Formula; Symmetry; System; Method; Remark; Isotropic ²⁹Si hyperfine coupling a [MHz]; Axial ²⁹Si hyperfine coupling b (A∥ = a + 2b) [MHz]
diamond cubic Si; Fd-3m; Mn on Si's site, charge 0, spin 3/2, about C3v symmetry, nucleus: Si with 3 Si at 2.33 to 2.34 Å and 1 Mn at 2.42 Å, 2.42 Å from the atom with the most spin; DD-PBE0 on HSE06 geometries; "may be spin-contaminated; the isotropic part lacks core polarization"; 14.9; -1.79
β-Si3N4; P63/m; interstitial Ta, charge +3, spin 1, about S6 symmetry, nucleus: Si with 4 N at 1.69 to 1.78 Å, 2.86 Å from the atom with the most spin, mean of 6 alike; DD-PBE0 on HSE06 geometries; the isotropic part lacks core polarization; -3.95; -0.45